DFT results

Co<sub>6</sub>Cu<sub>3</sub>Ni in P3m1, trigonal by AM05 → mean density of states in a window of roughly ±0.4 eV centred on E<sub>F</sub> 0.967 states/eV per atom, spin polarization near the Fermi level -56.13 %, maximum site-projected spin moment 1.601 Bohr magnetons
Ag<sub>9</sub>GaZn<sub>2</sub> in P4/mmm, tetragonal, neutral Zn-on-Ag antisite (ZnAg) (site 4 of 4), 24-atom host supercell by BEEF-vdW → mean density of states in a window of roughly ±0.4 eV centred on E<sub>F</sub> 0.285 states/eV per atom
AlMo<sub>3</sub>V<sub>3</sub> in P-1, triclinic by DFT-r2SCAN → mean density of states in a window of roughly ±0.4 eV centred on E<sub>F</sub> 0.778 states/eV per atom
CaP<sub>2</sub>Pd<sub>2</sub>Sr in Pmm2, orthorhombic by DFT-r2SCAN → mean density of states in a window of roughly ±0.4 eV centred on E<sub>F</sub> 0.424 states/eV per atom, Hill shear modulus 35.15 GPa, VRH Young's modulus 92.48 GPa, ν<sub>H</sub> 0.316, longitudinal sound velocity v<sub>l</sub> (polycrystalline) 4.958 km s⁻¹, polycrystalline transverse sound velocity 2.573 km s⁻¹
Cu3Au-type MnPt<sub>3</sub>, substitutional Co impurity at the Mn site (CoMn), Co doping level: 25% by TASK → mean density of states in a window of roughly ±0.4 eV centred on E<sub>F</sub> 0.703 states/eV per atom, spin polarization near the Fermi level -6.87 %, total magnetization of the cell 17.96 Bohr magnetons, maximum site-projected spin moment 4.218 Bohr magnetons
AgAl<sub>6</sub>NiTi<sub>4</sub> in Imm2, orthorhombic, neutral Ag-on-Ti antisite (AgTi) (next to 8 Al, 2 Ni and 2 Ti), 24-atom host supercell by r2SCAN+rVV10 → mean density of states in a window of roughly ±0.4 eV centred on E<sub>F</sub> 0.653 states/eV per atom
Ni<sub>4</sub>Si<sub>4</sub>V<sub>3</sub> in Immm, orthorhombic, neutral vanadium vacancy (Vac<sub>V</sub>) (6-fold site), 33-atom host supercell by DFT-PBEsol → mean density of states in a window of roughly ±0.4 eV centred on E<sub>F</sub> 0.811 states/eV per atom, spin polarization near the Fermi level 2.13 %, maximum site-projected spin moment 0.142 Bohr magnetons
MnNi4Ge6 in I-42m by DFT (LDA) → mean density of states in a window of roughly ±0.4 eV centred on E<sub>F</sub> 0.519 states/eV per atom, spin polarization near the Fermi level -15.76 %, maximum site-projected spin moment 3.572 Bohr magnetons